Task: estimate the r2SCAN+rVV10 result for Pb2SnGeS5 (Cmc21).
Answer: states at the Fermi level per eV per atom of its element (Pb 6s) 0.005, states at the Fermi level per eV per atom of its element (Pb 6p) 0.009, states at the Fermi level per eV per atom of its element (Sn 5s) 0.068, states at the Fermi level per eV per atom of its element (Sn 5p) 0.025, states at the Fermi level per eV per atom of its element (Ge 4s) 0.008 and states at the Fermi level per eV per atom of its element (Ge 4p) 0.011

Task: estimate the DFT-r2SCAN result for ZnIn5Ga4 (C2/m).
Answer: states at the Fermi level per eV per atom of its element (Zn 3d) 0.011, states at the Fermi level per eV per atom of its element (In 5s) 0.12, states at the Fermi level per eV per atom of its element (In 5p) 0.28, states at the Fermi level per eV per atom of its element (Ga 4s) 0.11 and states at the Fermi level per eV per atom of its element (Ga 4p) 0.27

Q: What does r2SCAN+U give for Mn2OF3 (C2/m)?
A: The states at the Fermi level per eV per atom of its element (Mn 3d) is 0.20, the states at the Fermi level per eV per atom of its element (O 2p) is 0.21 and the states at the Fermi level per eV per atom of its element (F 2p) is 0.037.

Task: estimate the DFT-r2SCAN result for CeFe4Al8 (I4/mmm).
Answer: states at the Fermi level per eV per atom of its element (Ce 5d) 0.28, states at the Fermi level per eV per atom of its element (Ce 4f) 1.30, states at the Fermi level per eV per atom of its element (Fe 3d) 0.70 and states at the Fermi level per eV per atom of its element (Al 3p) 0.23

Task: estimate the DFT-r2SCAN result for ZrMn5P3 (P21/m).
Answer: states at the Fermi level per eV per atom of its element (Zr 4d) 0.56, states at the Fermi level per eV per atom of its element (Mn 3d) 0.57 and states at the Fermi level per eV per atom of its element (P 3p) 0.11

Task: estimate the DFT-r2SCAN result for Ga5Bi (Cmmm).
Answer: states at the Fermi level per eV per atom of its element (Ga 4s) 0.095, states at the Fermi level per eV per atom of its element (Ga 4p) 0.25, states at the Fermi level per eV per atom of its element (Bi 6s) 0.053 and states at the Fermi level per eV per atom of its element (Bi 6p) 0.40

Q: What does DFT-r2SCAN give for Mg6RhAu2 (P-3m1)?
A: The states at the Fermi level per eV per atom of its element (Rh 4d) is 0.60 and the states at the Fermi level per eV per atom of its element (Au 5d) is 0.060.

Task: estimate the DFT-r2SCAN result for Hf2OsH2 (I4/mmm).
Answer: states at the Fermi level per eV per atom of its element (Hf 5d) 0.21, states at the Fermi level per eV per atom of its element (Os 5d) 0.083 and states at the Fermi level per eV per atom of its element (H 1s) 0.002